Simulation summary

bixbyite O₃Y₂ (Ia-3), V_Y-mediated Ge_Y diffusion, -2 charge state by HSE06 hybrid DFT -> ΔE_m for 3D migration 2.50 eV, energy of the highest-lying transition state in which the impurity atom moves 2.04 eV
MgO (Fm-3m), In migration by the interstitial mechanism, rock-salt, charge +3 by r2SCAN meta-GGA (remark: In r2SCAN a form with the displaced host atom further from the guest, or the host further rearranged, lies up to 0.9 eV below the lowest compact form) -> ΔE_m for 3D migration 1.60 eV
tetragonal OSn, F hopping between interstitial positions, -1 charge state by RPA+ on HSE06's orbitals (remark: this method missed its lab check) -> ΔE_m for migration in the (0 0 1) plane 0.16 eV
4H-CSi, P hopping between interstitial positions, +3 charge state by CCSD(T) embedded in RPA+ (remark: The region's orbitals weren't clearly set apart from the rest in both structures, so the two regions may not be alike; this method missed its lab check) -> ΔE_m for migration in the (0 0 1) plane 1.40 eV